Relaxed structures from a DFT study of the reaction Ga-O + HBr → Ga-Br + H-O of one molecule with one Ga-O bond in amorphous InGaZnO4

They can include metastable forms, forms that only their symmetry keeps from distorting, and reference structures, such as a clean host or a free molecule. Many lattices were held, and may come from another functional. Learned potentials proposed many of the starting structures, and made any amorphous part.

A cell of the film after the reaction (1 Br, 15 Ga, 1 H, 15 In, 60 O and 15 Zn atoms), relaxed in r2SCAN+rVV10:
107
Lattice="11.1948 -0.2622 -0.1347 -0.2633 10.8024 -0.077 -0.1299 -0.0784 10.6733" pbc="T T T"
O 1.116 3.915 0.004
O -0.066 10.05 0.017
O 10.168 1.843 0.189
O 3.713 6.313 0.185
O 7.944 10.275 0.178
O 9.536 7.639 0.253
O 7.113 2.846 0.387
O 3.935 3.101 0.357
Ga 0.115 7.366 0.627
Ga 3.103 8.036 0.583
Ga 9.514 9.436 0.671
Zn 8.358 1.331 0.835
Zn 2.713 4.746 0.793
Ga 5.478 6.334 0.808
Zn 8.28 6.319 0.752
Zn 6.308 9.201 0.838
Zn 0.48 1.051 0.896
In 10.483 3.883 1.064
In 3.502 1.113 1.346
O 1.59 8.02 1.575
O 4.557 8.461 1.608
O 6.88 7.425 1.686
O 8.604 4.847 1.935
O 5.618 4.929 1.945
O -0.106 6.093 1.967
Ga 7.165 3.697 2.085
O 9.673 9.943 2.462
Br 6.269 0.304 2.557
O 8.571 2.122 2.604
O 2.951 10.431 2.732
O 0.919 1.254 2.781
O 2.501 4.751 2.765
O 10.992 3.357 3.018
Zn 10.245 1.318 3.227
O 3.38 2.317 3.199
In 1.554 6.678 3.296
Ga 1.561 3.095 3.426
Ga 4.151 9.061 3.353
O 6.218 3.068 3.542
Ga 7.044 7.081 3.498
Zn 1.106 10.264 3.454
In 4.51 4.255 3.581
Zn 9.88 5.339 3.581
H 6.605 9.467 3.63
O 8.852 7.131 3.831
Ga 9.788 8.724 3.842
O 0.413 8.565 4.093
O 6.245 8.689 4.118
O 3.33 7.593 4.162
Ga 3.717 0.959 4.474
In 7.8 2.264 4.611
O 6.07 5.999 4.601
O 8.843 4.273 4.923
O 0.47 5.896 4.924
O 4.307 10.176 4.931
O 9.853 1.536 5.17
O 2.112 0.15 5.288
O 1.263 3.048 5.302
O 3.658 4.753 5.408
O 9.37 9.553 5.429
Zn 10.471 3.353 5.514
O 7.504 0.568 5.898
In 4.248 6.766 5.937
Zn 0.504 7.653 5.94
O 4.074 1.948 5.983
In 7.354 5.215 6.1
In 6.019 9.689 6.133
O 6.687 3.172 6.269
In 1.684 4.795 6.422
Ga 2.745 9.745 6.403
Ga 9.484 0.401 6.641
In 2.04 1.719 6.779
O 10.075 7.008 6.802
Ga 8.933 8.391 6.822
O 2.328 6.641 6.944
O 7.119 8.033 6.902
In 4.684 3.676 7.021
O 4.231 8.694 7.011
O 1.174 9.019 7.233
O 5.412 5.688 7.319
Ga 6.977 1.725 7.461
O -0.168 4.248 7.493
O 0.27 1.213 7.905
O 8.784 1.776 7.883
O 2.71 3.459 7.915
O 3.06 0.177 7.955
O 8.035 5.517 8.001
O 9.078 9.845 7.979
O 6.279 0.078 8.092
In 10.1 5.638 8.356
Zn 6.423 6.907 8.526
Zn 1.87 7.525 8.517
O 5.926 2.893 8.664
In 10.457 2.525 8.896
In 0.909 10.357 8.942
Zn 7.425 9.827 8.958
In 4.349 9.934 8.957
Zn 7.444 4.181 9.418
O 0.455 6.796 9.599
O 5.911 8.58 9.603
Zn 2.307 2.803 9.664
O 2.643 8.885 9.716
O 9.431 4.243 9.848
O 6.609 5.808 10.197
Ga 5.352 2.303 10.307
O 1.947 1.041 10.452
O 4.869 0.538 10.592

A cell of the film with the gas or its products, at a minimum along the reaction's path (1 Br, 15 Ga, 1 H, 15 In, 60 O and 15 Zn atoms), relaxed in r2SCAN+rVV10:
107
Lattice="11.1948 -0.2622 -0.1347 -0.2633 10.8024 -0.077 -0.1299 -0.0784 10.6733" pbc="T T T"
O 1.114 3.97 -0.003
O -0.013 10 -0.001
O 4.975 0.569 0.135
O 8 10.242 0.091
O 10.177 1.848 0.158
O 7.142 2.75 0.349
O 3.899 3.104 0.281
O 3.755 6.321 0.332
O 9.476 7.649 0.334
Ga 3.065 8.009 0.532
Ga 0.08 7.389 0.617
Ga 9.563 9.463 0.658
Zn 8.384 1.268 0.793
Zn 2.698 4.726 0.846
Ga 5.518 6.053 0.776
Zn 6.518 9.031 0.807
Zn 0.447 1.032 0.873
Zn 8.258 6.312 0.887
In 10.473 3.889 1.061
H 4.368 9.804 1.292
In 3.338 1.26 1.385
O 1.575 8.036 1.544
O 4.451 8.847 1.496
O 5.588 4.612 1.835
O 6.628 7.278 1.766
O 8.581 4.774 1.955
O -0.149 6.112 1.962
Ga 7.196 3.522 2.102
O 9.774 10.027 2.425
O 8.58 2.06 2.568
O 1.055 1.241 2.703
O 2.523 4.818 2.79
Br 6.527 10.469 2.832
O 3.14 10.567 2.829
O 11.016 3.29 2.97
Zn 10.315 1.309 3.193
O 3.381 2.42 3.218
In 1.523 6.713 3.273
Ga 1.598 3.182 3.43
O 6.167 2.759 3.478
Zn 1.205 10.271 3.469
Zn 9.813 5.404 3.583
Ga 6.912 7.112 3.61
Ga 4.301 9.13 3.55
In 4.626 4.207 3.651
O 8.755 7.236 3.745
Ga 9.748 8.803 3.815
O 3.185 7.737 4.124
O 0.373 8.619 4.061
O 6.271 5.593 4.399
Ga 3.754 1.045 4.482
In 7.812 2.189 4.607
O 5.737 8.191 4.576
O 8.885 4.218 4.887
O 0.418 5.925 4.883
O 9.883 1.53 5.134
O 4.351 10.326 5.075
O 2.143 0.219 5.298
O 1.276 3.116 5.292
O 3.684 4.875 5.392
O 9.37 9.591 5.427
Zn 10.506 3.353 5.493
In 4.265 6.906 5.856
Zn 0.544 7.722 5.887
O 7.55 0.568 5.986
O 4.053 2.101 5.958
In 7.411 5.134 6.081
In 6.07 9.682 6.144
O 6.673 3.146 6.264
In 1.695 4.878 6.384
Ga 2.798 9.846 6.444
Ga 9.528 0.461 6.654
In 2.076 1.802 6.775
O 10.129 7.034 6.785
O 2.305 6.746 6.871
Ga 9.071 8.472 6.873
In 4.7 3.784 7.037
O 4.235 8.755 7.086
O 5.471 5.799 7.222
O 7.256 8.228 7.159
O 1.175 9.117 7.206
Ga 6.978 1.74 7.5
O -0.141 4.288 7.476
O 0.299 1.306 7.867
O 8.801 1.861 7.871
O 2.719 3.577 7.899
O 3.091 0.267 7.999
O 8.054 5.494 7.974
O 9.259 9.938 8.016
O 6.301 0.111 8.178
In 10.111 5.653 8.333
Zn 6.459 6.909 8.528
Zn 1.82 7.606 8.457
O 5.886 2.905 8.688
In 10.48 2.573 8.886
Zn 7.473 9.758 8.866
In 0.872 10.422 8.895
In 4.374 9.959 9.012
Zn 7.487 4.132 9.419
Zn 2.28 2.861 9.611
O 0.433 6.857 9.583
O 5.905 8.548 9.637
O 2.649 8.891 9.692
O 9.45 4.268 9.845
O 6.686 5.772 10.185
Ga 5.343 2.244 10.34
O 1.896 1.098 10.405

A cell of the film after the reaction (1 Br, 15 Ga, 1 H, 15 In, 60 O and 15 Zn atoms), relaxed in r2SCAN+rVV10:
107
Lattice="11.1948 -0.2622 -0.1347 -0.2633 10.8024 -0.077 -0.1299 -0.0784 10.6733" pbc="T T T"
O 1.143 3.974 -0.04
O -0.062 9.943 0.029
O 7.987 10.393 0.021
O 5.118 0.541 0.125
O 10.278 1.868 0.153
O 7.176 2.801 0.327
O 3.905 3.016 0.271
O 3.738 6.282 0.269
O 9.418 7.687 0.354
Ga 0.065 7.524 0.628
Ga 3.142 8.012 0.594
Zn 8.486 1.39 0.738
Ga 5.483 5.95 0.733
Ga 9.454 9.496 0.66
Zn 6.141 9.817 0.657
Zn 2.706 4.697 0.837
Zn 0.482 0.976 0.91
Zn 8.184 6.398 0.933
In 10.519 3.957 1.03
In 3.425 1.143 1.365
O 1.616 8.046 1.564
H 5.387 7.999 1.741
O 4.528 8.627 1.698
O 5.548 4.522 1.803
O 6.472 7.202 1.818
O 8.563 4.814 1.935
O -0.166 6.18 1.942
Ga 7.208 3.532 2.108
O 9.746 10.034 2.417
O 8.58 2.089 2.555
O 1.004 1.234 2.754
O 2.528 4.803 2.784
O 3.091 10.515 2.818
O 11.02 3.329 2.94
Br 6.635 10.394 2.921
Zn 10.297 1.334 3.19
O 3.371 2.375 3.182
In 1.5 6.7 3.268
Ga 1.589 3.152 3.409
O 6.163 2.725 3.459
Zn 1.156 10.244 3.468
Zn 9.789 5.406 3.561
Ga 6.861 7.069 3.638
Ga 4.213 9.094 3.569
In 4.612 4.159 3.655
O 8.701 7.228 3.725
Ga 9.692 8.799 3.798
O 0.309 8.604 4.06
O 3.062 7.777 4.258
O 6.256 5.527 4.405
Ga 3.723 1.023 4.469
In 7.797 2.179 4.601
O 5.676 8.136 4.609
O 8.869 4.214 4.874
O 0.41 5.907 4.887
O 4.342 10.321 5.049
O 9.865 1.533 5.136
O 2.117 0.19 5.293
O 1.263 3.097 5.276
O 3.67 4.855 5.395
O 9.316 9.577 5.42
Zn 10.497 3.364 5.473
O 4.032 2.093 5.934
In 4.223 6.881 5.891
Zn 0.521 7.695 5.885
O 7.542 0.556 5.982
In 7.404 5.114 6.093
In 6.045 9.674 6.123
O 6.658 3.132 6.258
In 1.683 4.852 6.387
Ga 2.742 9.803 6.422
Ga 9.502 0.448 6.644
O 10.083 7.007 6.748
In 2.062 1.784 6.764
O 2.294 6.697 6.94
Ga 9.054 8.46 6.874
In 4.683 3.771 7.037
O 4.199 8.748 7.07
O 5.461 5.795 7.244
O 7.233 8.263 7.223
O 1.146 9.072 7.225
Ga 6.968 1.732 7.495
O -0.158 4.289 7.464
O 0.299 1.297 7.874
O 8.789 1.837 7.883
O 2.708 3.533 7.907
O 3.042 0.236 7.982
O 8.05 5.501 7.976
O 9.283 9.923 8.013
O 6.265 0.106 8.146
In 10.11 5.664 8.336
Zn 1.833 7.582 8.515
Zn 6.432 6.934 8.557
O 5.888 2.909 8.677
Zn 7.453 9.752 8.839
In 10.486 2.573 8.867
In 4.316 9.946 8.939
In 0.795 10.387 8.896
Zn 7.505 4.153 9.415
Zn 2.277 2.786 9.62
O 0.376 6.917 9.6
O 5.848 8.626 9.706
O 2.664 8.873 9.746
O 9.465 4.254 9.827
O 6.681 5.786 10.176
Ga 5.385 2.267 10.337
O 1.927 1.008 10.428

A cell of the film after the gas was taken out (15 Ga, 15 In, 60 O and 15 Zn atoms), relaxed in r2SCAN+rVV10:
105
Lattice="11.1948 -0.2622 -0.1347 -0.2633 10.8024 -0.077 -0.1299 -0.0784 10.6733" pbc="T T T"
O 1.143 3.935 0.025
O -0.101 10.033 -0.005
O 5.11 0.577 0.076
O 10.179 1.832 0.177
O 3.938 3.084 0.311
O 3.769 6.351 0.343
O 9.523 7.605 0.312
O 7.868 10.206 0.262
O 7.157 2.779 0.353
Ga 0.139 7.384 0.632
Ga 3.191 8.107 0.646
Ga 9.499 9.406 0.694
Zn 8.383 1.281 0.783
Zn 2.727 4.747 0.834
Ga 5.539 6.117 0.795
Zn 8.293 6.256 0.834
Zn 6.332 9.052 0.784
Zn 0.467 1.016 0.909
In 10.512 3.892 1.049
In 3.485 1.139 1.353
O 1.626 8.04 1.571
O 4.59 8.822 1.573
O 6.777 7.3 1.688
O 5.629 4.711 1.916
O 8.608 4.722 1.943
O -0.11 6.107 1.977
Ga 7.176 3.53 2.101
O 9.688 9.955 2.46
O 8.451 1.901 2.619
O 0.938 1.213 2.778
O 2.494 4.778 2.789
O 3.092 10.543 2.825
O 10.954 3.284 2.987
Zn 10.232 1.266 3.227
O 3.342 2.368 3.188
In 1.573 6.707 3.302
Ga 1.543 3.111 3.421
Ga 4.315 9.12 3.428
O 6.124 2.795 3.482
Zn 1.182 10.259 3.477
In 4.541 4.21 3.62
Zn 9.832 5.395 3.563
Ga 6.95 7.273 3.551
O 8.792 7.191 3.791
Ga 9.789 8.749 3.849
O 6.137 8.854 3.996
O 3.347 7.661 4.134
O 0.421 8.581 4.088
Ga 3.703 1.018 4.482
O 6.053 5.989 4.545
In 7.779 2.236 4.629
O 8.809 4.273 4.874
O 0.442 5.91 4.902
O 4.326 10.294 5.016
O 9.846 1.555 5.169
O 2.111 0.176 5.316
O 1.242 3.071 5.294
O 3.654 4.788 5.407
Zn 10.458 3.385 5.47
O 9.431 9.578 5.45
O 7.526 0.569 5.924
In 4.249 6.802 5.907
Zn 0.548 7.69 5.943
O 4.024 2.037 5.976
In 6.083 9.652 6.026
In 7.341 5.246 6.062
O 6.669 3.186 6.257
In 1.673 4.817 6.403
Ga 2.815 9.803 6.42
Ga 9.496 0.42 6.651
In 2.024 1.747 6.785
O 10.127 7.038 6.816
O 7.164 7.973 6.796
Ga 8.961 8.4 6.819
O 2.311 6.668 6.922
In 4.671 3.714 7.045
O 4.267 8.701 7.007
O 1.228 9.057 7.245
O 5.412 5.71 7.303
Ga 6.958 1.721 7.454
O -0.177 4.253 7.473
O 0.259 1.21 7.906
O 8.767 1.788 7.899
O 2.684 3.495 7.922
O 3.1 0.224 7.991
O 8.054 5.498 7.964
O 9.062 9.848 7.99
O 6.287 0.074 8.097
In 10.116 5.648 8.345
Zn 6.461 6.882 8.501
Zn 1.892 7.547 8.52
O 5.911 2.881 8.663
In 10.453 2.53 8.878
In 0.929 10.359 8.942
Zn 7.424 9.834 8.963
In 4.387 9.944 8.98
Zn 7.487 4.135 9.377
O 5.961 8.539 9.53
O 0.463 6.819 9.6
Zn 2.296 2.808 9.66
O 2.695 8.875 9.73
O 9.459 4.245 9.834
O 6.668 5.739 10.175
Ga 5.374 2.267 10.315
O 1.941 1.033 10.459

A cell of the film after the reaction (1 Br, 15 Ga, 1 H, 15 In, 60 O and 15 Zn atoms), relaxed in r2SCAN+rVV10:
107
Lattice="10.9419 -0.1545 -0.3054 -0.1543 10.8275 0.1585 -0.3011 0.157 10.7519" pbc="T T T"
O 4.845 3.629 -0.081
Zn 6.901 0.819 0.255
In 5.647 5.551 0.271
O 1.861 9.35 0.379
O 7.493 9.8 0.356
O 0.184 3.708 0.466
Br 9.807 7.29 0.501
O 1.848 5.999 0.688
Zn 5.746 8.673 0.733
Ga 3.269 0.001 0.794
In 10.164 1.366 0.867
O 4.433 7.121 1.131
O 3.052 2.031 1.167
O 4.832 10.368 1.433
H 7.94 4.671 1.515
O 8.976 3.134 1.56
O 7.449 5.521 1.613
Ga 4.753 2.901 1.652
O 9.995 10.261 1.683
O 6.365 1.939 1.753
In 0.587 9.042 2.137
Ga 8.342 9.518 2.241
O 4.799 4.639 2.329
O 6.901 8.204 2.398
In -0.099 4.303 2.515
In 3.06 6.114 2.472
O 2.148 10.596 2.658
Ga 8.379 6.621 2.92
Zn 7.812 2.646 3.023
In 5.71 0.309 3.126
In 2.314 1.789 3.144
O 0.235 2.171 3.057
O 1.85 7.75 3.123
O 7.814 0.029 3.226
O 1.925 4.445 3.249
O 9.377 8.236 3.306
O 9.775 5.445 3.409
O 4.393 1.927 3.584
Ga 5.651 4.98 3.96
Ga 5.926 7.973 3.967
Zn 2.825 9.175 3.995
O 4.523 6.688 4.071
O 7.053 6.339 4.306
O 4.687 9.453 4.326
O 6.789 3.576 4.395
Zn 10.456 8.883 4.838
O 8.747 2.16 4.93
Ga 8.176 0.277 5.228
In -0.147 1.92 5.196
O 2.115 2.026 5.225
O 9.821 10.625 5.227
O 6.283 0.537 5.338
In 2.261 4.235 5.316
O 4.371 4.33 5.257
Zn 10.228 5.664 5.312
O 1.556 9.532 5.448
O 6.777 8.552 5.592
In 5.015 2.328 5.715
O 0.22 4.066 5.843
Ga 8.05 3.56 6.006
Zn 4.275 6.426 6.002
Ga 5.287 9.728 6.237
O 8.533 5.33 6.3
Ga 7.424 6.868 6.263
O -0.228 7.556 6.396
In 2.089 0.344 6.605
O 2.446 5.93 6.563
O 4.176 0.364 6.872
O 3.992 8.256 6.869
O 6.58 2.993 7.023
In 1.831 7.945 6.982
O 5.872 6.302 7.215
O 8.226 0.184 7.262
O 0.507 1.559 7.295
O 9.188 2.915 7.73
O 4.001 3.438 7.739
Zn 0.12 3.516 7.733
O 8.283 7.63 7.906
Zn 9.89 0.88 8.014
Zn 5.7 4.465 7.995
Zn 10.257 7.857 7.999
Zn 7.201 1.552 8.149
O 5.895 9.498 8.07
O 1.643 9.719 8.238
Zn 2.936 5.003 8.291
Ga 5.076 7.738 8.497
O 9.962 9.641 8.896
Ga 4.324 10.61 8.878
O 0.996 7.124 8.965
O 1.347 4.187 9.07
In 7.795 9.514 9.063
O 9.588 5.454 9.204
O 3.971 6.326 9.235
O 5.673 1.138 9.273
Ga 7.916 6.388 9.269
Zn 4.142 2.438 9.379
O 6.97 4.78 9.514
O 3.053 0.754 9.688
Ga 0.746 10.417 9.699
In 8.765 3.613 9.779
O 4.138 8.986 9.762
O 6.446 7.409 9.916
O 8.331 1.601 10.051
Ga 0.442 5.565 10.083
O 0.285 1.238 10.23
In 2.585 7.689 10.376
Zn 1.484 2.792 10.491

A cell of the film after the gas was taken out (15 Ga, 15 In, 60 O and 15 Zn atoms), relaxed in r2SCAN+rVV10:
105
Lattice="10.9419 -0.1545 -0.3054 -0.1543 10.8275 0.1585 -0.3011 0.157 10.7519" pbc="T T T"
Zn 7.004 0.851 0.008
In 5.405 5.5 0.175
O 7.498 9.814 0.324
O 1.72 9.311 0.445
O 0.291 3.56 0.504
Zn 5.677 8.635 0.698
In 10.235 1.388 0.868
O 1.601 6.074 0.887
Ga 2.961 10.79 0.92
O 8.24 6.236 0.997
O 2.983 1.938 1.19
O 4.288 7.094 1.17
O 4.657 10.271 1.281
O 6.312 1.828 1.515
Ga 4.72 2.801 1.51
O 9.045 3.122 1.533
O 9.995 10.257 1.582
O 4.923 4.58 2.146
Ga 8.327 9.649 2.202
In 0.534 9.026 2.291
In 0.04 4.252 2.512
O 6.628 8.844 2.53
In 3.015 6.117 2.568
Ga 8.675 6.534 2.711
O 2.096 10.543 2.723
Zn 7.745 2.524 2.801
In 5.734 0.073 2.875
O 0.259 2.142 3.101
O 9.466 8.253 3.076
O 7.857 0.324 3.22
In 2.349 1.728 3.196
O 2.061 4.342 3.298
O 1.826 7.742 3.257
O 10.042 5.487 3.371
O 4.478 1.758 3.464
O 7.109 6.323 3.705
Ga 5.76 4.983 3.774
Ga 6.016 7.902 3.979
O 4.584 6.663 4.051
Zn 2.828 9.184 4.104
O 6.803 3.481 4.157
O 4.705 9.471 4.423
Zn 10.425 8.836 4.938
O 4.467 4.331 5.11
O 9.802 10.602 5.096
Ga 8.233 0.356 5.229
In -0.136 1.924 5.217
O 8.792 2.201 5.214
O 2.121 1.95 5.265
In 5.327 2.422 5.327
Zn 10.269 5.652 5.296
In 2.377 4.116 5.403
O 1.499 9.492 5.527
O 6.382 0.491 5.638
O 6.777 8.333 5.655
O 0.27 4.07 5.844
Zn 4.271 6.393 5.963
O 8.441 5.4 6.119
O 10.599 7.359 6.195
Ga 8.25 3.578 6.339
Ga 5.187 9.657 6.292
O 2.427 5.914 6.503
Ga 7.384 6.846 6.616
In 1.991 0.318 6.73
O 4.069 0.177 6.935
O 3.929 8.185 6.888
O 6.602 3.005 6.994
In 1.75 7.9 7.046
O 0.387 1.572 7.325
O 5.75 6.231 7.292
O 8.416 0.157 7.407
O 3.917 3.51 7.617
Zn 6.791 1.16 7.654
Zn 0.236 3.543 7.717
O 9.286 3.249 7.921
Zn 5.675 4.399 8.031
O 5.899 9.434 8.09
O 8.139 7.446 8.231
Zn 10.135 7.412 8.233
Zn 9.726 1.287 8.312
Zn 2.865 5.035 8.269
O 1.373 9.651 8.285
Ga 4.955 7.718 8.533
Ga 4.182 10.581 8.923
O 1.024 6.928 8.985
O 5.604 1.11 9.146
O 1.379 4.123 9.133
In 7.818 9.484 9.071
Zn 4.07 2.418 9.182
O 3.811 6.331 9.279
O 9.838 9.017 9.414
O 6.836 4.83 9.642
O 9.575 5.619 9.599
O 2.951 0.808 9.657
O 3.945 8.957 9.705
Ga 0.415 10.184 9.756
Ga 7.825 6.492 9.92
O 8.452 1.659 10.031
In 8.625 3.74 10.049
O 0.19 1.112 10.141
O 6.154 7.446 10.058
Ga 0.449 5.414 10.216
Zn 1.542 2.592 10.378
O 4.315 3.722 10.548
In 2.445 7.67 10.453

A cell of the film after the reaction (1 Br, 15 Ga, 1 H, 15 In, 60 O and 15 Zn atoms), relaxed in r2SCAN+rVV10:
107
Lattice="11.1948 -0.2622 -0.1347 -0.2633 10.8024 -0.077 -0.1299 -0.0784 10.6733" pbc="T T T"
O 5.092 0.577 0.127
O -0.125 9.845 0.119
O 7.894 10.372 0.097
O 10.303 1.832 0.184
O 3.756 6.346 0.174
O 7.158 2.732 0.34
O 3.836 2.982 0.283
O 9.327 7.65 0.294
Zn 6.085 9.88 0.52
Ga 0.004 7.587 0.574
Zn 8.51 1.394 0.703
Zn 2.671 4.741 0.707
Ga 3.232 8.121 0.719
Ga 9.346 9.429 0.713
Ga 5.449 5.907 0.772
Zn 8.177 6.279 0.866
Zn 0.445 0.875 0.979
In 10.546 3.904 1.047
In 3.386 1.072 1.383
O 1.6 7.833 1.503
O 4.854 8.856 1.628
H 5.623 8.083 1.711
O 5.524 4.41 1.782
O 10.803 5.929 1.777
O 6.542 7.157 1.812
O 8.48 4.684 1.903
Ga 7.144 3.397 2.129
O 9.492 10.008 2.466
O 2.914 10.167 2.475
O 8.399 1.87 2.613
O 2.186 4.515 2.574
O 0.927 1.142 2.834
O 10.88 3.231 3
Br 3.862 6.649 3.097
Zn 10.179 1.236 3.232
O 3.401 2.263 3.233
In 1.269 6.502 3.165
Ga 1.496 2.968 3.408
Zn 9.521 5.4 3.455
O 6.132 2.68 3.571
Ga 6.854 7.07 3.649
Ga 4.205 9.222 3.561
Zn 1.287 10.175 3.556
In 4.622 4.123 3.681
O 8.691 7.245 3.769
Ga 9.699 8.802 3.845
O 0.293 8.561 4.011
O 5.305 -0.097 4.392
O 6.353 5.509 4.423
O 5.758 8.269 4.548
Ga 4.06 1.19 4.606
In 7.834 2.246 4.693
O 8.911 4.261 4.9
O 2.97 8.496 4.876
O 0.577 5.903 4.999
O 2.439 0.253 5.231
O 9.903 1.593 5.179
O 1.353 3.083 5.294
Zn 10.599 3.436 5.374
O 3.734 4.838 5.444
O 9.441 9.637 5.465
Zn 0.464 7.678 5.866
O 7.643 0.616 6.049
In 4.249 6.999 5.964
In 6.094 9.805 6.032
In 7.479 5.215 6.133
O 4.236 2.035 6.186
O 6.76 3.216 6.345
Ga 2.617 9.643 6.373
In 1.774 4.849 6.476
Ga 9.618 0.52 6.722
O 9.992 6.969 6.665
In 2.136 1.75 6.769
Ga 9.078 8.495 6.883
O 4.336 9.006 6.988
In 4.749 3.862 7.11
O 5.527 5.89 7.221
O 2.525 6.617 7.168
O 7.255 8.36 7.169
O 1.075 8.963 7.252
O -0.13 4.321 7.444
Ga 7.024 1.797 7.562
O 0.277 1.289 7.82
O 2.74 3.488 7.942
O 2.89 0.146 7.987
O 8.838 1.84 7.999
O 8.05 5.582 8.043
O 9.362 9.908 8.09
O 6.292 0.212 8.209
In 10.111 5.673 8.317
Zn 6.449 6.994 8.585
Zn 1.916 7.552 8.647
O 5.901 2.997 8.731
Zn 7.452 9.777 8.802
In 10.563 2.633 8.89
In 4.293 10.013 8.879
In 0.672 10.344 8.894
Zn 7.514 4.164 9.437
Zn 2.256 2.698 9.624
O 0.327 6.966 9.562
O 5.859 8.653 9.588
O 2.716 8.905 9.822
O 9.456 4.263 9.854
O 6.618 5.752 10.18
O 1.841 0.958 10.449
Ga 5.345 2.308 10.354
O 0.945 3.91 10.478

A cell of the film after the reaction (1 Br, 15 Ga, 1 H, 15 In, 60 O and 15 Zn atoms), relaxed in r2SCAN+rVV10:
107
Lattice="10.7623 0.0658 0.0979 0.0632 10.8061 0.1781 0.0955 0.1814 10.9394" pbc="T T T"
In 1.532 4.571 0.215
O 7.503 8.531 0.249
O 2.503 2.636 0.368
In 6.539 4.775 0.425
O 7.145 2.837 0.64
O 8.678 0.446 0.7
O 2.494 10.353 0.755
In 3.831 6.695 0.92
Br 5.121 0.89 0.969
O 10.734 8.795 0.975
O 0.217 6.114 1.116
Ga 2.217 1.156 1.346
O 10.486 3.58 1.441
Ga 9.385 5.158 1.422
O 2.925 4.887 1.792
O 5.796 6.209 1.781
O 0.391 0.967 1.856
Zn 7.22 7.699 1.989
O 5.527 8.966 2.033
H 4.56 8.84 2.17
O 2.857 8.003 2.262
In 1.379 9.514 2.294
Ga 6.97 2.677 2.488
O 8.017 4.217 2.555
O 8.744 6.586 2.652
Zn 3.531 3.282 2.77
Zn 10.491 7.434 2.76
O 3.076 1.408 2.949
In 9.216 10.809 2.859
In 0.159 2.596 3.327
O 5.407 3.372 3.284
O 7.782 9.256 3.264
Zn 6.16 10.416 3.307
O 7.4 1.167 3.451
Zn 1.996 5.304 3.515
Zn 5.505 5.468 3.517
O 10.371 9.208 3.729
Ga 8.472 5.326 4.05
O 1.905 3.449 4.123
Zn 2.925 7.781 4.111
O 3.788 5.865 4.166
O 0.96 6.755 4.173
Ga 3.251 0.329 4.448
O 10.008 1.024 4.421
O 10.011 4.356 4.366
O 1.856 10.04 4.367
O 4.754 10.033 4.484
O 6.847 5.055 4.937
Ga 8.202 8.604 4.929
Zn 5.622 3.334 5.246
O 8.96 6.902 5.337
Ga 0.166 10.113 5.321
Zn 8.091 1.111 5.423
O 6.523 7.971 5.473
O 3.592 8.008 5.803
Zn 2.582 2.875 5.931
Ga 10.816 6.802 5.888
O 3.589 1.239 5.98
Zn 3.809 5.835 6.053
Ga 5.135 9.081 6.074
O 8.916 9.91 6.058
Zn 10.178 3.851 6.169
O 6.628 2.194 6.361
O 4.197 3.893 6.429
O 0.539 8.346 6.536
In 7.112 6.31 6.615
O 9.074 2.378 6.68
O 6.339 10.427 6.713
O 1.004 3.09 7.047
O 0.662 10.755 7.03
O 2.176 6.037 7.15
O 10.382 5.534 7.16
In 5.108 1.038 7.544
O 5.166 6.183 7.477
In 2.594 8.017 7.603
Ga 7.647 3.005 7.821
In 10.438 1.513 8.005
Ga 1.263 4.699 8.038
O 7.764 4.848 7.973
O 4.468 9.003 7.961
In 7.767 9.728 8.036
O 7.546 7.641 8.308
Ga 10.88 9.315 8.274
In 4.744 4.371 8.478
O 5.98 2.723 8.83
O 3.582 0.895 8.949
O 2.775 3.942 8.997
In 9.269 5.976 9.005
O 9.51 10.343 9.017
In 5.559 7.53 9.059
O 1.7 9.033 9.205
O 8.758 2.324 9.28
O 10.311 7.741 9.343
Ga 2.478 2.189 9.535
O 6.55 10.711 9.538
O 0.203 4.663 9.569
O 0.749 1.57 9.67
Zn 3.256 9.98 9.946
Zn 7.13 1.584 10.232
O 5.136 5.691 10.164
O 2.389 6.669 10.392
Ga 0.825 7.657 10.623
O 4.627 8.591 10.604
O 8.462 5.697 10.881
Zn 9.251 9.674 10.907
In 9.987 2.245 11.057
Ga 6.056 9.721 11.125
